{"compound": "Bi2W2O9", "space_group": "Pbcn", "system": "interstitial Bi, in the growth that favours it most", "method": "r²SCAN with HSE06 band edges", "formation energy in the +3 charge state with the Fermi level at the valence band maximum [eV]": -6.44}
{"compound": "alpha-dibismuth trimolybdenum dodecaoxide", "system": "Bi_i", "method": "r²SCAN with HSE06 band edges", "remark": "further charges may be stable", "number of singly occupied orbitals in the +3 charge state": 0.00, "number of singly occupied orbitals in the +2 charge state": 1, "number of singly occupied orbitals in the +1 charge state": 0.00}
{"compound": "YSi3N5", "space_group": "No. 19", "system": "H_i", "method": "DD-RSH-CAM", "transition level ε(−/+) measured from the VBM [eV]": 3.72, "transition level ε(−/+) measured down from the CBM [eV]": 2.18}
{"compound": "HfSiO4", "space_group": "I41/amd", "system": "Mo on Si's site", "method": "r²SCAN with HSE06 band edges", "PL band width W(300 K) for hole capture by the 0 state [eV]": 0.73}
{"compound": "AuMn", "space_group": "No. 123", "system": "(110) slab, top layer AuMn, then AuMn", "method": "DFT (r2SCAN)", "μ_loc (topmost Mn atoms) [μB]": 4.35}
{"compound": "BeZnSe2", "space_group": "No. 33", "system": "(010) slab, top layer Se, then ZnBe, pattern: 2 of 2 that end so", "method": "DFT (r2SCAN)", "calculated surface gap [eV]": 3.17}
{"compound": "Ti2Te3S", "space_group": "Pm", "method": "r²SCAN+rVV10", "E_exf per unit area [meV Å⁻²]": 19.7, "exfoliation energy [meV/atom]": 77, "density of states D(E_F) of the free-standing layer [per eV per atom]": 0.34, "vacuum level difference between the two sides of the monolayer [eV]": 0.07, "monolayer thickness excluding van der Waals radii [Å]": 3.55}
{"compound": "LuH2Br", "space_group": "No. 166", "method": "r²SCAN+rVV10", "E_exf per unit area [meV Å⁻²]": 16.0, "exfoliation energy [meV/atom]": 23, "ionization potential (IP) of the isolated layer [eV]": 4.92, "electron affinity E_EA of the free-standing monolayer [eV]": 3.03}
{"compound": "Ta3LiO8", "space_group": "No. 15", "system": "Li_i", "method": "r²SCAN with HSE06 band edges", "remark": "further charges may be stable", "PL band width W(300 K) for hole capture by the 0 state [eV]": 0.58}
{"compound": "diamond-cubic germanium", "system": "As_Ge–Ga_Ge pair", "method": "hybrid DFT (HSE06)", "defect magnetic moment μ in the q = 0 state [μB]": 0}
{"compound": "V2In2O7", "space_group": "No. 8", "system": "(010) slab, top layer In, then 2 O", "method": "r²SCAN+U", "γ_surf [J/m^2]": 0.9}
{"compound": "Pd4S", "space_group": "P-421c", "system": "dilute La solute on Pd's site", "method": "DFT (r2SCAN)", "ΔH_soln (at solute saturation) [eV]": 2.01, "solute relaxation volume [Å³ per solute atom]": 17.5}
{"compound": "LaCr0.5V0.5O3", "space_group": "No. 14", "system": "statistically disordered mixed crystal", "method": "r²SCAN+U", "⟨d_NN(V–O)⟩ [Å]": 2.00, "⟨d_NN(Cr–O)⟩ [Å]": 1.99}
{"compound": "rutile SnO2", "space_group": "P42/mnm", "system": "Al on Sn's site next to In on Sn's site", "method": "PBE0", "remark": "the host may rearrange around Al_Sn–In_Sn(+1)", "E_b (> 0 is attractive) for (Al_Sn-In_Sn)^{+} from Al_Sn^{+} + In_Sn^{0} [eV]": 1.08}
{"compound": "Cr2Ba2CsF11", "space_group": "No. 139", "system": "(101) slab, top layer half a plane of Cs, then 2 F, from the bulk band edges", "method": "r²SCAN+U", "EA [eV]": 1.6}
{"compound": "Ag2ZnSiSe4", "space_group": "I-4", "system": "interstitial H, in the growth that favours it most", "method": "r²SCAN with HSE06 band edges", "formation energy in the +1 charge state with the Fermi level at the valence band maximum [eV]": 0.60, "formation energy in the 0 charge state with the Fermi level at the valence band maximum [eV]": 2.45, "formation energy in the -1 charge state with the Fermi level at the valence band maximum [eV]": 3.15}